Simulation summary

According to LDA, the (001) surface plane of RbSnCl3 (rubidium trichlorostannate) (P2_1/m, no. 11) (slab thickness = 7.8 Å) (remark: doubtful: it includes the strain energy of another functional's geometry) has a surface formation energy of 0.11 J/m².
According to HSE12s, the Li4SeO5 (001) surface (C2/c, no. 15) (slab thickness = 3.9 Å) (remark: doubtful: it includes the strain energy of another functional's geometry) has a surface formation energy of 0.69 J/m².
According to HSE06, the (11-20) surface of AgInSe2 (R-3m) (7.9 Å film) (remark: doubtful: it includes the strain energy of another functional's geometry) has a surface formation energy of 0.09 J/m².
According to r²SCAN+rVV10, the Sr2CoOsO6 (100) surface (I4/m, no. 87) (slab thickness = 11.0 Å) (remark: doubtful: it includes the strain energy of another functional's geometry) has a surface formation energy of 1.38 J/m².
At the HSE06 level, the Rb5H3Cl2 (100) surface (C2/m, no. 12) (slab thickness = 18.7 Å) shows a surface formation energy of 0.23 J/m².
According to r2SCAN, the Ca2Ir2In (100) surface (P4/mbm, no. 127) (slab thickness = 13.7 Å) has a surface formation energy of 1.13 J/m².
At the LDA level, the Ca5Zn4Ge (110) surface (P4/mmm, no. 123) (slab thickness = 7.6 Å) (remark: doubtful: it includes the strain energy of another functional's geometry) shows a surface formation energy of 1.00 J/m².
According to PET-MAD-S 1.6 (machine-learned potential), the SnZrS3 (010) surface (Pnma, no. 62) (slab thickness = 5.5 Å) has a surface formation energy of 0.61 J/m².